YSc2InN4 (I-4m2), -1% (001) biaxial strain by PBE -> effective mass of electrons 0.30 m₀
CuAu-type In0.5Ga0.5As, at a pressure of 4.5 GPa by PBEsol -> a-axis lattice constant 4.059 Å, c lattice constant 5.781 Å, calculated density 5.829 g/cc, mean nearest-neighbor separation 2.459 Å, d_min(As–first shell) 2.424 Å, d_max from As to its first coordination shell 2.562 Å
In4Al2P3Sb3 (Cm), biaxially strained by +3% in the (001) plane, cell otherwise fixed by PBEsol -> mean nearest-neighbor separation 2.609 Å, d_min(In–first shell) 2.591 Å, d_max from In to its first coordination shell 2.853 Å
ZrTaSi (Pnma) by MACE-MPA-0 (machine-learned potential) -> lowest optical phonon frequency at Γ (imaginary shown as negative) 92.05 cm^-1